Simulation summary

r2SCAN+rVV10 gives the reaction N (adatom) + Si (top layer) → N (top layer) + Si (adatom) (incorporation of an adatom) on bare Si(001)-(2×1) surface, biaxial strain −1.5% (2.29 nm² cell) a mean length of the N atom's bonds to the host (as an adatom) of 1.65 Å and a mean length of the N atom's bonds to the host (in the top layer) of 1.80 Å.